{"formula": "the gas-phase ion-pair formation e⁻ + BH2(NEt2) → BH(NEt2)⁺ + H⁻ + e⁻", "xc": "ωB97M-V//ωB97X-D3(BJ)", "remark": "not checked against measurements", "thermochemical onset at 0 K [eV]": 9.73}